| Formula | Space group | Method | Formation energy from the elements [eV atom⁻¹] |
|---|---|---|---|
| Al6PtPd5 | Immm, #71 | DFT (r2SCAN) | -0.92 |
| Sn3PtIr2La3 | P-62m, #189 | DFT (r2SCAN) | -0.96 |
| WIn2Ba3O9 | Immm, #71 | DFT (r2SCAN) | -2.62 |
| Rh2Y3Ge2 | Pbcm, #57 | DFT (r2SCAN) | -1.00 |